HSE predicts that monoclinic LuAM in #14 has a calculated band gap of 5.77 eV.
r²SCAN+rVV10 gives orthorhombic Rb3TaSe4 in #62 a magnetic moment per atom of 0.00 μ_B/atom.
r²SCAN gives cubic Gd2OsAg in #225 a ρ of 11.68 g/cm3, a formation energy ΔEcp relative to the most competing phases of 55 meV atom⁻¹, a cohesion energy of 4.95 eV per atom and a DOS(EF) of 0.56 per eV per atom.
HSE predicts that orthorhombic SrLu2S4 in #62 has a calculated min. direct gap of 2.53 eV and a calculated band gap including spin-orbit coupling of 2.51 eV.
r²SCAN gives rhombohedral Ra3Sb2O8 in #166 a V/N of 18.6 A^3/atom.
derived from a search for surface states (r²SCAN) predicts that monoclinic LaV3O9 in #11 (remark: may differ on a face or cut of like energy) has a bulk bandgap retention at the surface with a semilocal functional of 93 %.
r²SCAN+rVV10 gives tetragonal Mg3Ag2Hg in #123 an E_f of -0.21 eV per atom.
HSE gives IrOsSb4C6O6F26 in P1 a calculated band gap of 2.04 eV.
r²SCAN predicts that hexagonal Zr3Ti2Ge3 in #193 has a magnetic moment per atom of 0.00 μ_B/atom.
r²SCAN predicts that rhombohedral Li3Rh2In3 in #160 has a magnetic moment per atom of 0.00 μ_B/atom.
r²SCAN+U gives triclinic Lu24Cu7NbO48 in #1 a B0 of 158 GPa.
r²SCAN+rVV10 predicts that the (001) tetragonal ZrNbGa surface in #139 has a work function of 3.33 eV.
r²SCAN+rVV10, without spin-orbit coupling, at 300 K gives monoclinic tin selenohypodiphosphate in #14 an electron density-of-states effective mass of 1.40 m₀ and a hole density-of-states effective mass of 1.72 m₀.
r²SCAN predicts that tetragonal Zn5TeSe4 in #82 has a B0 of 62 GPa.
r²SCAN+rVV10 predicts that the (101) monoclinic Li2SnS3 surface in #15 has a γ_surf of 0.51 J/m2.
HSE06 with spin-orbit coupling where it matters, averaged at 300 K, over all directions gives tetragonal Ag2SiP2 in #122 an average effective mass of holes with the HSE06 hybrid functional of 0.28 m₀.